Computed values

Within TASK, Sr2ScF7 (P21/c) is found to have a computed band-gap energy of 7.93 eV. Ca2BiScO6 (P21/c) was studied in DD-r2SCANH with spin-orbit coupling, where its computed band-gap energy equals 4.59 eV. Within HSE, Tl2CdSnTe4 (I-42m) is found to have a computed band-gap energy of 0.76 eV. NdMoO4Br (P-1) was studied in HSE (remark: 4f levels left out), where its computed band-gap energy equals 2.99 eV. AgMn4Se8 (F-43m) was studied in HSE, where its computed band-gap energy equals 0.00 eV. Within G0W0 with spin-orbit coupling, Ca4PdO6 (R-3c) is found to have a computed band-gap energy of 3.97 eV. Within an optimally tuned hybrid with spin-orbit coupling, ZnSe (P63mc) is found to have a computed band-gap energy of 2.99 eV. Experiment gives ZnSe (phase not stated) a band gap of 2.8 eV (77 K). CsSbTeO6 (Imma) was studied in r2SCANh, where its computed band-gap energy equals 2.61 eV. Cd4ZnTe5 (R3m) was studied in HSE, where its computed band-gap energy equals 1.57 eV. Experimentally, Cd0.8Zn0.2Te (alloy, F-43m) has an optical gap of 1.57 eV (300 K, transmission cut-on energy, optical transmission). Mg3ZnSe4 (P-43m) was studied in HSE, where its computed band-gap energy equals 3.25 eV. Zr3WN6 (Iba2) was studied in DD-r2SCANH with spin-orbit coupling, where its computed band-gap energy equals 2.26 eV. Ba3ThSe7 (Imm2) was studied in HSE, where its computed band-gap energy equals 1.76 eV. Within r²SCAN, rhombohedral LaOF is found to have a computed band-gap energy of 4.67 eV. MgAl2SiN4 (Pmn21) was studied in HSE, where its computed band-gap energy equals 5.54 eV. Within HSE06+D3, SnTe2 (I-42d) is found to have a computed band-gap energy of 0.65 eV. Ra3WO6 (Fm-3m) was studied in DD-r2SCANH with spin-orbit coupling, where its computed band-gap energy equals 4.73 eV.